Calculated properties

| Formula | Symmetry | Method | Result |
|---|---|---|---|
| Ni2PdPt8 | C2/m | DFT (r2SCAN) | maximum ρλ over the transport axes 11.0 ×10⁻¹⁶ Ω m²; current spin polarization -1 % |
| CuNbPd₆ | P4/mmm | DFT (r2SCAN) | absorption cross section per unit volume of a small sphere in water from 400 to 700 nm 9.0 μm²/μm³; absorption cross section per unit volume of a small sphere in water from 700 to 1350 nm 2.9 μm²/μm³ |
| Br₆CrKTl₂ | R3̄ | r2SCAN+U+rVV10 | net magnetic moment μ 0.3 μB per atom |
| AsBaNaS₃ | P2₁/c | r2SCAN+rVV10 | conduction-band effective mass 7° off the bc-plane normal 0.32 m0; electron effective mass along b 0.91 m0; me* at 7° from c 1.8 m0 |
| C₄H₈GeO₈ | P2₁/c | hybrid DFT (HSE06) | calculated smallest direct band-gap energy Eg,dir 6.89 eV; calculated band gap including spin-orbit coupling 6.87 eV |
| Hf₆Ni₂S | C2/m | DFT (r2SCAN) | Hf-5d N(EF) per eV per Hf atom 0.81; Ni-3d N(EF) per eV per Ni atom 0.40; S-3p N(EF) per eV per S atom 0.079 |
| Fe₂Ni₃ | R3̄m | DFT (r2SCAN) | calculated band-gap energy 0.0 eV |
| BaBr₆CsSc | P3̄1c | r2SCAN+rVV10 | dNN(Sc–Br) 2.66 Å; dNN(Ba–Br) 3.21 Å; dNN(Cs–Br) 3.53 Å |
| K2ThSeS2 | C2/m | r2SCAN+rVV10 | dNN(Th–S) 2.79 Å; dNN(Th–Se) 2.95 Å; dNN(K–Se) 3.10 Å; dNN(K–S) 3.12 Å |
| Al₅NbRh₄ | P4/mmm | DFT (r2SCAN) | formation energy from the elements -1.0 eV atom⁻¹ |
| F₃OW | P2₁2₁2₁ | r2SCAN+U | Pugh ratio (K/G) 1.39; longitudinal acoustic velocity 3.34 km s⁻¹; transverse speed of sound 2.02 km s⁻¹; average elastic wave velocity vm 2.24 km s⁻¹; Debye temperature (ΘD) 283 K; minimal lattice thermal conductivity (k_min) 0.74 W/m·K |
| Cu₂RhY₂ | C2/m | DFT (r2SCAN) | average volume per atom 20 Å³/atom |
| Hf₆PtZn₅ | Immm | DFT (r2SCAN) | average volume per atom 18 Å³/atom |
| CoO₄Sr₂ | I4/mmm | r2SCAN+U | Sr-4d N(EF) per eV per Sr atom 0.008; Co-3d N(EF) per eV per Co atom 0.14; O-2p N(EF) per eV per O atom 0.11 |
| Rh₂SnY | P4/mmm | DFT (r2SCAN) | absorptive part of the interband relative permittivity at 3 eV 8.4; absorptive part of the interband relative permittivity at 5 eV 10 |
| Al₃Pt₄Y₂Zn | P4̄m2 | DFT (r2SCAN) | width of the energy range where the principal components of Re ε differ in sign 0.00 eV; average interband dielectric loss factor ε″ over the 800–2500 nm band 40 |
| Bi₃Se₆Sn | P2₁/m | r2SCAN+rVV10 | maximum ρλ over the transport axes 818 ×10⁻¹⁶ Ω m² |
| AgBaO₂ | Cmcm | DFT (r2SCAN) | reflectivity for light of wavelength 450 nm 16 %; reflectivity for light of wavelength 550 nm 34 %; reflectivity for light of wavelength 633 nm 41 %; reflectivity for light of wavelength 650 nm 42 % |
| FNa₂NiO₄P | P2₁/c | r2SCAN+U shifted to the HSE06 gap | c-axis refractive index at 589 nm 1.59; refractive index along the b axis at 589 nm 1.60; n(589 nm) for E ⊥ bc 1.60 |
| Ag₃Br₂F₆Ti | C2/m | hybrid DFT (HSE06) | max abs(m) in Ag atomic spheres 0.38 μB; max abs(m) in Br atomic spheres 0.15 μB |
| Sr2ZnGa2 | C2/m | DFT (r2SCAN) | average volume per atom 26 Å³/atom |
| NiPt12Cu6 | R-3 | DFT (r2SCAN) | Fermi-level DOS including spin-orbit effects 0.82 per eV per atom; E_coh (SOC) 4.83 eV atom⁻¹ |
| L12 Pd₃Sc | Pm3̄m | DFT (r2SCAN) | mean Bader basin volume V_Bader of Sc 9.9 Å^3; mean Bader basin volume V_Bader of Pd 17.6 Å^3 |
| Ba₂CuSb₃ | Fmmm | r2SCAN+rVV10 | dNN(Cu–Sb) 2.50 Å; dNN(Ba–Sb) 3.52 Å |